{"compound": "In2ErSmSe4", "space_group": "P2/m", "method": "r2SCAN+rVV10", "distance to the next valence band [eV]": 0.93}
{"compound": "HoNaK2Cl6", "space_group": "P21/c", "method": "r2SCAN+rVV10", "distance to the next valence band [eV]": 0.00}
{"compound": "Rb2Ge2S5", "space_group": "C2/c", "method": "r2SCAN+rVV10", "distance to the next valence band [eV]": 0.00}
{"compound": "PaCd2Cs3O6", "space_group": "P-3m1", "method": "DFT-r2SCAN", "distance to the next valence band [eV]": 0.38}
{"compound": "ordered Cd0.5Zn0.5O", "space_group": "Cm", "method": "DFT-r2SCAN", "distance to the next valence band [eV]": 0.30}
{"compound": "PtScLiSi", "space_group": "F-43m", "method": "DFT-r2SCAN", "distance to the next valence band [eV]": 0.46}
{"compound": "LuTlS2", "space_group": "R-3m", "method": "DFT-r2SCAN", "distance to the next valence band [eV]": 0.90}
{"compound": "NASICON-type RbZr2As3O12", "method": "DFT-r2SCAN", "distance to the next valence band [eV]": 0.00}
{"compound": "NbCaO2N", "space_group": "P21/c", "method": "DFT-r2SCAN", "distance to the next valence band [eV]": 0.00}
{"compound": "C9H22ClNO6", "space_group": "P-1", "method": "r2SCAN+rVV10", "distance to the next valence band [eV]": 0.02}
{"compound": "CaTlRb2Br5", "space_group": "P4/mmm", "method": "r2SCAN+rVV10", "distance to the next valence band [eV]": 0.34}
{"compound": "Sn2Ca6NF", "space_group": "Fm-3m", "method": "DFT-r2SCAN", "distance to the next valence band [eV]": 0.00}